Within r2SCAN, cubic silicon (Si) (space group Fd3̄m, cubic) (in uniaxial strain normal to (111), lateral lattice held) is found to have a volume change (at 1.2% tensile strain) of 1.2 %, a volume change (at 3% tensile strain) of 3.0 %, a volume change (at 6% tensile strain) of 6.0 %, a volume change (at 9% tensile strain) of 9.0 %, a volume change (at 12% tensile strain) of 12.0 % and a volume change (at 15% tensile strain) of 15.0 %.